First-principles data

Crystal  Space group  Theory  Result  measured
MnCoAs  P63/mmc  r2SCAN  net magnetic moment 1.61 μB/atom  -
rhombohedral molybdenum disulfide  R3m  PBE  formation energy -0.89 eV/atom  MoS2 (P63/mmc): formation enthalpy = -64.96 kcal/mol, or -0.939 eV/atom